{"formula": "CH3C(O)NCH/Rh(111) adsorption system", "xc": "rev-vdW-DF2", "remark": "some starts fell apart, so it may be short-lived", "shortest bond from adsorbate C to surface Rh [Å]": 1.98, "shortest bond from adsorbate N to surface Rh [Å]": 2.09, "shortest bond from adsorbate O to surface Rh [Å]": 2.16, "longest C-H bond length within the adsorbate [Å]": 1.10, "C-N bond length within the adsorbate [Å]": 1.38, "C-C bond length within the adsorbate [Å]": 1.49}